First-principles data

Compound; System; Functional; Remark; Ground-state Bader charge of Zr [e]; Bader charge on Zr in the core-hole state, including the charge of the hole [e]
hydroxyl-covered monoclinic ZrO₂(1̄11) with a bridging OH density of 4.5 × 10¹⁴ cm⁻²; "surface Zr atom (bonded to 6 O, and to N of the adsorbate; 1.1 Å below the adsorbate-free surface's top heavy atom) beside intact adsorbed Hf(NMe2)4, coverage = 0.75/nm2"; r2SCAN on r2SCAN+rVV10 geometries; a bond of the surface opens; 2.66; 2.66